Crystal  Space group  Case  Method  Remark  Result
HfZrO4  No. 7  H_i-La_Zr associate, polar orthorhombic phase, alternating Hf/Zr (001) layers, charge state +1, S = 1/2, approximately C1 symmetry  DD-PBE0 on HSE06 geometries  a lower, rearranged state exists  total hydrogen spin population 0.00 electrons; total hafnium spin population 0.00 electrons; total lanthanum spin population 0.03 electrons; total oxygen spin population 0.99 electrons; total zirconium spin population -0.02 electrons
m-HfO2  -  H_i-Y_Hf associate, spin-1/2 center with charge -1 and roughly C1 symmetry  HSE06  this charge is never the stable one  total hydrogen spin population 0.01 electrons; total hafnium spin population 0.64 electrons; total oxygen spin population 0.35 electrons; total yttrium spin population 0.00 electrons
cubic Y2O3  No. 206  H_i-V_Y associate, net charge -1, electron spin 1/2, host Y site with 6 bonds to O averaging 2.28 Å, symmetry close to C1  DD-PBE0 on HSE06 geometries  this charge is never the stable one  total hydrogen spin population 0.00 electrons; total oxygen spin population 1.02 electrons; total yttrium spin population -0.03 electrons
hexagonal La2O3  P-3m1  vacancy of O next to interstitial H, charge -3, spin 1, on the O site with 4 La at a mean 2.39 Å, about C3v symmetry  PBEsol on HSE06 geometries  not fully relaxed  total hydrogen spin population 0.04 electrons; total lanthanum spin population 1.18 electrons; total oxygen spin population 0.77 electrons